r²SCAN+rVV10 gives TiSiO4 [F-43m] a total magnetic moment per atom of 0.00 Bohr magnetons per atom.
HSE06 predicts that Ag18RuN6Se5O18 [P3] has a calculated band gap Eg of 1.68 eV.
HSE06 gives Tm2GeTe [R-3m, rhombohedral] (remark: 4f levels left out) a calculated band gap Eg of 0.00 eV.
r²SCAN predicts that LaAlTeO6 [P-31c, trigonal] has an elastic shear modulus of 66 GPa and a tensile modulus of 173 GPa.
r²SCAN gives BaRh3Pb2 [P6/mmm, hexagonal] an elastic shear modulus of 53 GPa and a tensile modulus of 135 GPa.
HSE06 predicts that PbSnO4 [Cmmm, orthorhombic] has an E_f of -1.20 eV per atom.
the study of a defect (r²SCAN, against HSE06's band edges) gives interstitial Be in ScAl3N4 [Cm] a formation energy of the defect with the Fermi level at mid-gap, under growth conditions that favour it of 0.62 eV and an interstitial formation energy at mid-gap (elemental reference) of 0.55 eV.
r²SCAN gives Cu7Ag3 [P4/mmm, tetragonal] an elastic shear modulus of 28 GPa and a tensile modulus of 80 GPa.
r²SCAN+rVV10 predicts that Hg2InBi5 [Cm, monoclinic] has a total magnetic moment per atom of 0.00 Bohr magnetons per atom.
r²SCAN predicts that Al at infinite dilution in Ti2GeSi3 [Pmmn, orthorhombic] has a ΔH_sol(Al) of -0.22 eV, an E_sol(Al) at the solubility limit of -0.03 eV and an Al solute misfit volume ΔV of 1.8 Å3.
r²SCAN gives V3B4 [Immm] (no spin) a calculated density of 5.51 g/cm³, a cohesive energy of 6.42 eV per atom and a DOS(EF) of 0.377 per eV per atom. As measured, V3B4 (Immm) has a density of 5.5 g/cm³ (given as specific gravity).
LDA predicts that the Ti3ON(11-26) surface [R3c, rhombohedral] has a surface formation energy of 2.53 J/m2.
r²SCAN+rVV10 gives the (001) surface of Ti2AlGe3 [Amm2] a surface formation energy of 1.39 J/m2.
r²SCAN gives the YRhSi(101) surface [Pnma, orthorhombic] a ΔE_H2O* (r2SCAN) of -1.00 eV, a ΔE_NH3* (r2SCAN) of -1.01 eV and an E_ads(H2O) − E_ads(NH3) (r2SCAN) of 0.010 eV.
r²SCAN predicts that Hf2NbC2 [C2/m] has a volume per atom of 14.3 Å3/atom.
r²SCAN predicts that the fcc ruthenium monohydride(100) surface has a work function of 5.14 eV.